Calculated properties

solid Mo(iPr-amd)(C5Me5)(CO)2, Pnma molecular crystal, 4 f.u. per primitive cell / rev-vdW-DF2 / Mo-C bond length (avg.): 2.247 Å / Mo-N bond length (avg.): 2.191 Å / closest intermolecular O···H contact: 2.48 Å / closest intermolecular C···H contact: 2.79 Å / minimum intermolecular C–C distance: 3.42 Å